First-principles data

Crystal, Space group, Case, Functional, E_vac − E_F [eV], lab value
ScAl2C2(01-13) surface, P-3m1, -, r2SCAN+D4, 3.36, -
In3S4(201) surface, C2/m, -, r2SCAN meta-GGA, 4.09, -
Bi2SbTe, R-3m, (10-17) surface, r2SCAN+rVV10, 4.18, -
rock salt zirconium monoarsenide(100) surface, -, -, r2SCAN meta-GGA, 3.75, -
Fe5CoB2, Pmmn, (001) surface, r2SCAN meta-GGA, 4.29, -
Mo3C2(11-20) surface, R-3c, -, r2SCAN meta-GGA, 3.64, -
Ta3C, Immm, (010) surface, r2SCAN+rVV10, 4.66, -
AlZr4N3, P63/mmc, (10-10) surface, DFT (PBEsol), 3.21, -
rhombohedral antimony(01-15) surface, R-3m, -, r2SCAN+rVV10, 4.52, "Sb (rhombohedral, R-3m): work function = 4.55 eV"
ZrGeTe, P4/nmm, (001) surface, r2SCAN meta-GGA, 4.77, -
Ni2RhIr2(110) surface, Immm, -, r2SCAN meta-GGA, 5.20, -
MgHfAgB3(0001) surface, P-3m1, -, r2SCAN meta-GGA, 3.90, -
TiMo2C2(01-18) surface, R-3m, -, r2SCAN meta-GGA, 3.92, -
KNi2In9(20-21) surface, P6/mmm, without spin polarization, r2SCAN meta-GGA, 3.90, -
ReRu3Si4(100) surface, Im-3m, -, r2SCAN meta-GGA, 4.72, -
TmPd2Sn, Fm-3m, (211) surface, r2SCAN meta-GGA, 3.76, -
Sc3AlO(111) surface, Pm-3m, -, r2SCAN+rVV10, 4.11, -
Rb3Au3Zn4, P-3m1, (11-26) surface, DFT-LDA, 3.14, -
Cu3Sn2Sb, P63/mmc, (21-30) surface, r2SCAN meta-GGA, 4.37, -
RaZrSe3, P63/mmc, (21-30) surface, r2SCAN+rVV10, 5.02, -
Sc2Os3Si(10-12) surface, P63/mmc, -, r2SCAN meta-GGA, 3.72, -
TiVC2, P63/mmc, (10-10) surface, r2SCAN meta-GGA, 3.70, -
YW2Si2C, P4/mmm, (001) surface, r2SCAN meta-GGA, 3.51, -
Ca2PtInGaAs3(0001) surface, P-3m1, -, r2SCAN+rVV10, 4.60, -
TaV2P(021) surface, Cmcm, -, r2SCAN meta-GGA, 4.41, -
ErMg2Hg3(10-13) surface, P-3m1, -, DFT-LDA, 4.01, -
Si12C13P, I-4, (210) surface, r2SCAN meta-GGA, 4.90, -
Rh2InP, Pmmn, (111) surface, r2SCAN meta-GGA, 4.33, -
BiAlSe2(01-18) surface, R-3m, -, r2SCAN+rVV10, 4.90, -
LiTi5C4O2(0001) surface, P-3m1, -, r2SCAN meta-GGA, 1.42, -
MgHfGa2, P4/mmm, (111) surface, DFT (PBEsol), 4.25, -
Mo2S3 (molybdenum sesquisulfide), P-1, (10-1)-oriented surface, r2SCAN+rVV10, 4.70, -